Calculated properties

[DD-r²SCAN] zircon-type HfSiO₄, Al–H defect pair (Al_Si–Hᵢ), charge-state-specific ground-state geometry (remark: not checked against measurements): defect relaxation volume in charge state +1 at EF = E_VBM = 6.2 Å3, relaxation volume of the defect with charge +1, electron chemical potential at the CBM = 10.1 Å3
[DD-r²SCAN] alpha-quartz GeO2 in P3121, P on Ge's site next to a vacancy of Ge, in its lowest form at each charge (remark: depends on the cell's size; not checked against measurements): defect relaxation volume in charge state -1 at EF = E_VBM = -39.9 Å3, relaxation volume of the defect with charge -1, electron chemical potential at the CBM = -47.5 Å3, ∂E^f/∂ε_biax, (001) plane, tensile ε > 0, q = -1, EF = VBM = 193 meV/%, dE_f/dε for uniaxial stress ∥ [100] (ε > 0 in tension, q = -1, EF = E_VBM, min. over orientations) = -46 meV/%, max. dE_f/dε over orientations (uniaxial stress ∥ [100], tensile ε > 0, q = -1, EF = E_VBM) = 171 meV/%
[hybrid DFT (HSE06)] beta-Ga₂O₃ in C2/m, Mg–S defect pair (MgGa–SO), charge-state-specific ground-state geometry (remark: not checked against measurements): defect relaxation volume in charge state +1 at EF = E_VBM = 12.4 Å3, relaxation volume of the defect with charge +1, electron chemical potential at the CBM = 19.8 Å3, ∂E^f/∂ε_biax, (001) plane, tensile ε > 0, q = +1, EF = VBM = -136 meV/%, dE_f/dε (uniaxial stress ∥ [100], tensile ε > 0, q = +1, EF = E_VBM) = 15 meV/%
[DD-r²SCAN] cubic diamond (C), N–Sn defect pair (NC–SnC), charge-state-specific ground-state geometry: defect relaxation volume in charge state -1 at EF = E_VBM = 18.5 Å3, relaxation volume of the defect with charge -1, electron chemical potential at the CBM = 17.6 Å3, lowest (most negative or least positive) strain derivative of the formation energy among defect orientations, (001) biaxial tension, charge state -1, Fermi level at the valence band maximum = -1121 meV/%, max. slope of formation energy vs. (001) biaxial tensile strain across orientational variants of the defect, q = -1, EF = VBM = -654 meV/%, dE_f/dε for uniaxial stress ∥ [110] (ε > 0 in tension, q = -1, EF = E_VBM, min. over orientations) = -661 meV/%, max. dE_f/dε over orientations (uniaxial stress ∥ [110], tensile ε > 0, q = -1, EF = E_VBM) = -240 meV/%
[DFT (r2SCAN)] monoclinic HfO₂, N–Nb defect pair (NO–NbHf), charge-state-specific ground-state geometry (remark: not checked against measurements): relaxation volume in charge state 0 = -1.7 Å3, rate of change of formation energy with (001) in-plane biaxial tensile strain at charge 0 = 54 meV/%, dE_f/dε (uniaxial stress ∥ [100], tensile ε > 0, q = 0) = 13 meV/%
[DFT (r2SCAN)] zinc-blende GaP in F-43m, Hf on Ga's site next to a vacancy of Ga, in the lowest form on its migration path (remark: a rival form or path lies close; not checked against measurements): defect relaxation volume in charge state -2 at EF = E_VBM = -6.4 Å3, relaxation volume of the defect with charge -2, electron chemical potential at the CBM = -0.2 Å3
[DFT (r2SCAN)] MgO, Mg-site vanadium, charge-state-specific ground-state geometry (remark: not checked against measurements): relaxation volume in charge state 0 = 1.8 Å3
[DFT (r2SCAN)] ZrB2 in P6/mmm, F migration by the interstitial mechanism, at the highest saddle for diffusion in three dimensions, F next to 2 B (remark: rough, from a coarse k-mesh): relaxation volume ΔV_rel = 13.6 Å3
[DFT (r2SCAN)] CuAl₂ in I4/mcm, O–vacancy defect pair (Oᵢ–V_Cu): Ω_rel (supercell size: 192 sites) = -0.2 Å3, d_min(defect–Al) = 1.90 Å, separation between the O defect and the vacancy center = 2.85 Å
[DFT (PBEsol)] cubic Sc2O3 in Ia-3, Ti on Sc's site next to a vacancy of Sc, in the lowest form on its migration path (remark: a rival form or path lies close; not checked against measurements): defect relaxation volume in charge state -2 at EF = E_VBM = 1.9 Å3, relaxation volume of the defect with charge -2, electron chemical potential at the CBM = -0.1 Å3
[DD-r²SCAN] Si, Pt–H defect pair (Pt_Si–Hᵢ), charge-state-specific ground-state geometry (remark: the spin is unsure): defect relaxation volume in charge state -1 at EF = E_VBM = 0.7 Å3, relaxation volume of the defect with charge -1, electron chemical potential at the CBM = 3.4 Å3, lowest (most negative or least positive) strain derivative of the formation energy among defect orientations, (001) biaxial tension, charge state -1, Fermi level at the valence band maximum = -55 meV/%, max. slope of formation energy vs. (001) biaxial tensile strain across orientational variants of the defect, q = -1, EF = VBM = 52 meV/%, dE_f/dε for uniaxial stress ∥ [110] (ε > 0 in tension, q = -1, EF = E_VBM, min. over orientations) = -91 meV/%, max. dE_f/dε over orientations (uniaxial stress ∥ [110], tensile ε > 0, q = -1, EF = E_VBM) = 76 meV/%
[hybrid DFT (HSE06)] ZnO, Zn-site Nb (NbZn), charge-state-specific ground-state geometry (remark: not checked against measurements): defect relaxation volume in charge state +3 at EF = E_VBM = 19.1 Å3, relaxation volume of the defect with charge +3, electron chemical potential at the CBM = 26.9 Å3, ∂E^f/∂ε_biax, (001) plane, tensile ε > 0, q = +3, EF = VBM = -271 meV/%, dE_f/dε (uniaxial stress ∥ [100], tensile ε > 0, q = +3, EF = E_VBM) = -76 meV/%
[hybrid DFT (HSE06)] ZrSiO4 in I41/amd, P on Si's site next to a vacancy of O, in its lowest form at each charge (remark: not checked against measurements): defect relaxation volume in charge state +1 at EF = E_VBM = -3.8 Å3, relaxation volume of the defect with charge +1, electron chemical potential at the CBM = 0.6 Å3, ∂E^f/∂ε_biax, (001) plane, tensile ε > 0, q = +1, EF = VBM = 27 meV/%, dE_f/dε for uniaxial stress ∥ [100] (ε > 0 in tension, q = +1, EF = E_VBM, min. over orientations) = 1 meV/%, max. dE_f/dε over orientations (uniaxial stress ∥ [100], tensile ε > 0, q = +1, EF = E_VBM) = 24 meV/%
[DFT (r2SCAN)] cubic BAs, B-site Fe (FeB), charge-state-specific ground-state geometry (remark: not checked against measurements): defect relaxation volume in charge state -1 at EF = E_VBM = 14.2 Å3, relaxation volume of the defect with charge -1, electron chemical potential at the CBM = 15.3 Å3, lowest (most negative or least positive) strain derivative of the formation energy among defect orientations, (001) biaxial tension, charge state -1, Fermi level at the valence band maximum = -204 meV/%, max. slope of formation energy vs. (001) biaxial tensile strain across orientational variants of the defect, q = -1, EF = VBM = -166 meV/%, dE_f/dε for uniaxial stress ∥ [110] (ε > 0 in tension, q = -1, EF = E_VBM, min. over orientations) = -100 meV/%, max. dE_f/dε over orientations (uniaxial stress ∥ [110], tensile ε > 0, q = -1, EF = E_VBM) = -81 meV/%
[DD-r²SCAN] monoclinic ZrO2 in P21/c, C on O's site next to Mg on Zr's site, in its lowest form at each charge (remark: not checked against measurements): relaxation volume in charge state 0 = 2.7 Å3
[hybrid DFT (HSE06)] GaSb, Ga-site Co (CoGa), charge-state-specific ground-state geometry (remark: not checked against measurements): defect relaxation volume in charge state -1 at EF = E_VBM = -3.9 Å3, relaxation volume of the defect with charge -1, electron chemical potential at the CBM = -28.4 Å3, ∂E^f/∂ε_biax, (001) plane, tensile ε > 0, q = -1, EF = VBM = 15 meV/%, dE_f/dε (uniaxial stress ∥ [110], tensile ε > 0, q = -1, EF = E_VBM) = 7 meV/%
[hybrid DFT (HSE06)] α-quartz SiO2 in P3221, Ge on Si's site next to a vacancy of Si, in its lowest form at each charge (remark: depends on the cell's size; not checked against measurements): relaxation volume in charge state 0 = -9.4 Å3, rate of change of formation energy with (001) in-plane biaxial tensile strain at charge 0 = -76 meV/%, rate of change of the formation energy with uniaxial-stress tensile strain along [100], q = 0, lowest value over orientations = -111 meV/%, dE_f/dε for uniaxial stress ∥ [100] (ε > 0 in tension, q = 0, max. over orientations) = 55 meV/%
[hybrid DFT (HSE06)] GaAs, Ga–Te defect pair (GaAs–TeAs), charge-state-specific ground-state geometry: defect relaxation volume in charge state -1 at EF = E_VBM = 18.3 Å3, relaxation volume of the defect with charge -1, electron chemical potential at the CBM = -0.5 Å3, lowest (most negative or least positive) strain derivative of the formation energy among defect orientations, (001) biaxial tension, charge state -1, Fermi level at the valence band maximum = -96 meV/%, max. slope of formation energy vs. (001) biaxial tensile strain across orientational variants of the defect, q = -1, EF = VBM = -91 meV/%, dE_f/dε for uniaxial stress ∥ [110] (ε > 0 in tension, q = -1, EF = E_VBM, min. over orientations) = -47 meV/%, max. dE_f/dε over orientations (uniaxial stress ∥ [110], tensile ε > 0, q = -1, EF = E_VBM) = -43 meV/%
[DD-r²SCAN] sapphire (Al₂O₃), La–vacancy defect pair (LaAl–VO), charge-state-specific ground-state geometry (remark: not checked against measurements): relaxation volume in charge state 0 = 14.3 Å3, rate of change of formation energy with (001) in-plane biaxial tensile strain at charge 0 = -523 meV/%, rate of change of the formation energy with uniaxial-stress tensile strain along [100], q = 0, lowest value over orientations = -189 meV/%, dE_f/dε for uniaxial stress ∥ [100] (ε > 0 in tension, q = 0, max. over orientations) = -180 meV/%
[DFT (r2SCAN)] AlN, Ca–Mg defect pair (CaAl–MgAl), charge-state-specific ground-state geometry (remark: not checked against measurements): defect relaxation volume in charge state -1 at EF = E_VBM = 16.6 Å3, relaxation volume of the defect with charge -1, electron chemical potential at the CBM = 9.9 Å3, ∂E^f/∂ε_biax, (001) plane, tensile ε > 0, q = -1, EF = VBM = -515 meV/%, dE_f/dε for uniaxial stress ∥ [100] (ε > 0 in tension, q = -1, EF = E_VBM, min. over orientations) = -184 meV/%, max. dE_f/dε over orientations (uniaxial stress ∥ [100], tensile ε > 0, q = -1, EF = E_VBM) = -183 meV/%
[DFT (r2SCAN)] Ti₅Si₃ in P6₃/mcm, F in an interstitial position (Fᵢ), most stable position, F coordination: 6 Ti (remark: rough, from a coarse k-mesh): relaxation volume ΔV_rel = 1.1 Å3
[DFT (r2SCAN)] 3C-SiC in F-43m, Al on Si's site next to B on C's site, in its lowest form at each charge (remark: not checked against measurements): relaxation volume in charge state 0 = 8.2 Å3, rate of change of formation energy with (001) in-plane biaxial tensile strain at charge 0 = -158 meV/%, rate of change of the formation energy with uniaxial-stress tensile strain along [110], q = 0, lowest value over orientations = -131 meV/%, dE_f/dε for uniaxial stress ∥ [110] (ε > 0 in tension, q = 0, max. over orientations) = -37 meV/%
[DFT (r2SCAN)] NiSi₂ in Fm-3m, O trapped at a vacancy of Si, 1 Si and 2 Ni around the oxygen atom (remark: rough, from a coarse k-mesh): relaxation volume ΔV_rel = -2.4 Å3
[DD-r²SCAN] wurtzite GaN in P63mc, Mn on Ga's site next to S on N's site, in its lowest form at each charge (remark: the pair may not be bound; not checked against measurements): defect relaxation volume in charge state +2 at EF = E_VBM = 12.0 Å3, relaxation volume of the defect with charge +2, electron chemical potential at the CBM = 24.0 Å3, ∂E^f/∂ε_biax, (001) plane, tensile ε > 0, q = +2, EF = VBM = -365 meV/%, dE_f/dε for uniaxial stress ∥ [100] (ε > 0 in tension, q = +2, EF = E_VBM, min. over orientations) = -147 meV/%, max. dE_f/dε over orientations (uniaxial stress ∥ [100], tensile ε > 0, q = +2, EF = E_VBM) = -75 meV/%